DFT results

Sc4BBr3Cl2 (C2/m) was studied in MACE-MPA-0 (machine-learned potential), where its volume per atom equals 23.0 Å^3/atom.
The (100) surface of YCuAs2 (I4/mmm) (3.9 Å film) was studied in r2SCAN meta-GGA, where its D(E) averaged from about 0.2 eV below to about 0.2 eV above E_F equals 0.294 states/eV per atom.
Na2TeI6 (R-3) was studied in PBEsol+D3, where its formation energy equals -1.10 eV atom⁻¹.
Within HISS, a neutral Au-on-Pd antisite in PdAuO2 (P63/mmc) (32-atom cell) (remark: doubtful: the cells may be in different spin or electronic states, so their differences needn't come from the stated change) is found to have a D(E) averaged from about 0.4 eV below to about 0.4 eV above E_F of 0.338 states/eV per atom.
Within HSEsol, orthorhombic Ba₂SnTeS₆ (Pmn2₁) is found to have an onset energy of strong light absorption (abs. coeff. 10/μm) of 1.984 eV.
Within HSE06+D3(BJ), PdBr3 (C2/m) (remark: doubtful: it includes the strain energy of another functional's geometry) is found to have a formation energy of -0.41 eV atom⁻¹.
the (101̄0) hexagonal Ba₂Au₆Ge₃ surface (P6̄2m) (13.6 Å film) was studied in GGA-PBEsol (remark: doubtful), where its D(E) averaged from about 0.2 eV below to about 0.2 eV above E_F equals 0.386 states/eV per atom.
A neutral Ga vacancy in La5GaAl2 (I4/mcm) (32-atom cell, from the pure elements) was studied in GGA-PBEsol, where its defect formation enthalpy ΔH_f equals 1.69 eV.
Within HSE06 hybrid DFT, the (001) surface of KICl2 (C2/c) (17.3 Å film) is found to have a mean nearest-neighbour distance of 2.697 Å, a geometric slab thickness excluding atomic radii of 15.03 Å and a minimum nearest-neighbour distance of 2.519 Å.
the (010) monoclinic PbSnS₂ surface (C2/m) (10.3 Å film) was studied in HISS, where its ionization potential (IP) equals 4.34 eV.
A neutral Sr interstitial (Srᵢ) in tetragonal Sr₃LaPd₄ (P4/mmm) (32-atom cell) was studied in vdW-DF2, where its D(E) averaged from about 0.4 eV below to about 0.4 eV above E_F equals 0.431 states/eV per atom.
Within r2SCAN meta-GGA, Sr2MnS2F2 (P-4m2) is found to have a maximum atom-resolved spin moment of 4.132 Bohr magnetons.